Calculated properties

At the r²SCAN level, TaFeB4 (P6/mmm) shows a formation energy from the elements of -0.3 eV atom⁻¹.